First-principles data

compound  system  theory  remark  binding energy of 2 H relative to free atoms (positive = bound), in charge state +2 before and after [eV]  binding energy vs. 2 free H atoms (bound if > 0), Fermi energy at the centre of the GaN gap [eV]  E_b relative to 2 isolated H atoms (E_b > 0 if bound), E_F at the conduction band minimum of GaN [eV]
V_O–2H complex near the Al₂O₃/GaN(0001) interface  GaN(0001)/a-Al₂O₃, Ga face, interface 1, distance 2.7 Å into a-Al₂O₃  DFT-r2SCAN  one site in one model; includes a wider rearrangement of the stack; a lower structure may be missing; not checked against measurements  3.38  3.38  4.75